DFT results

r2SCAN+D3(BJ)-ATM predicts that a LaScTiIr2(100) slab (No. 119) (8.5 Å thick film) has a work function φ of 3.3 eV.
PBEsol+D3 predicts that a LuCu2Si2(100) slab (No. 139) (7.7 Å thick film) has a work function φ of 4.4 eV.
PET-MAD-S 1.6 (machine-learned potential) predicts that Sr3Cu2Sn4 (No. 12) has a formation energy of -0.6 eV/atom.
CAM-B3LYP predicts that Cs3SO4F (No. 215) has a calculated widest DOS gap near the Fermi level EF of 9.258 eV and a calculated energy separation between the highest filled and lowest empty states of 9.258 eV.
DFT-PBEsol gives a neutral Ni antisite on the Si site (Ni_Si) in Ni6SiS2 (No. 107) (36-atom supercell, referenced to the pure elements) an E_form of 2.3 eV.
HISS predicts that a Ga5PAs3Sb(11-20) slab (No. 160) (4.0 Å thick film) has a calculated band gap of 2.4 eV.
DFT (LDA) predicts that an Ir2Rh7(11-20) slab (No. 162) (4.6 Å thick film) (remark: doubtful: it includes the strain energy of another functional's geometry) has a surface energy γ of 3.2 J m⁻².
BEEF-vdW gives a La2NiGa6(111) slab (No. 225) (15.3 Å thick film) a work function φ of 4.0 eV.
DFT-PBEsol predicts that YLuF6 (No. 225) has a mass density of 3.950 g cm⁻³, a nearest-neighbor distance averaged over all atoms of 2.138 Å, a cell length a of 8.597 Å, an average distance from Lu to its 6 nearest neighbors of 2.134 Å and an average distance from Y to its 6 nearest neighbors of 2.164 Å.
PET-OMat-S (machine-learned potential) gives Fe6GaGe (No. 38) a ΔH_mix relative to Fe3Ge (P63/mmc) and Fe3Ga (P63/mmc) of -3.033 meV/atom.
DFT-r2SCAN predicts that a MoNiAu2(110) slab (No. 99) (3.9 Å thick film) has a nearest-neighbor distance averaged over all atoms of 2.550 Å, a height difference between the highest and lowest nuclei in the film of 2.187 Å and a minimum nearest-neighbour distance of 2.403 Å.
PET-OMAD-S (machine-learned potential) predicts that Hf3TiIn2Al2 (I4mm) has an isotropic shear modulus μ (Hill approximation) of 55.04 GPa, an E_VRH of 140.3 GPa, a highest Γ-point phonon frequency of the simulation cell of 326.6 cm⁻¹, a ΔH_mix relative to Ti2InAl (P4/mmm) and Hf2InAl (P4/mmm) of 7.804 meV/atom, a Voigt-Reuss-Hill Poisson ratio ν_VRH of 0.274 and a polycrystalline longitudinal sound velocity of 4.323 km s⁻¹.
DFT-r2SCAN predicts that a neutral Sr antisite on the Na site (Sr_Na) in NaSrRu2O6 (No. 26) (simulation box of 40 atoms) has an average DOS within approximately ±0.4 eV of the Fermi level of 0.209 states/eV per atom, a total magnetic moment per cell of 19 Bohr magnetons and a largest local magnetic moment (spin contribution) of 1.407 Bohr magnetons.
DFT (LDA) predicts that a neutral Al antisite on the Si site (Al_Si) in Co2Al3Si (No. 227) (simulation box of 24 atoms) has an average DOS within approximately ±0.4 eV of the Fermi level of 0.286 states/eV per atom.
HSE12s gives Zn substituting for Ga in Ca5Ga2Al (Fmmm) (1 in 8) an average DOS within approximately ±0.4 eV of the Fermi level of 0.623 states/eV per atom.
DFT-HSE06 gives FePt8 (No. 139) a calculated band gap of 0.0 eV.